Computed values

With r2SCAN+rVV10, we obtain for a surface Hf atom (bonded to 6 O, and to F of the adsorbate; 1.5 Å below the adsorbate-free surface's top heavy atom; one of 3 alike) beside the adsorbed product of the step O-H* + WF6 → O-WF5* + HF on hydroxyl-covered monoclinic HfO₂(1̄11) with OH densities of 2.3 nm⁻² (terminal) and 2.3 nm⁻² (bridging) (areal coverage of 0.76 per square nanometer) (remark: the product may have lower forms) a Hf-O bond length (min) of 1.99 angstrom, a largest bond length d(Hf–O) of 2.41 angstrom and a Hf–F bond length to the adsorbate of 2.08 angstrom.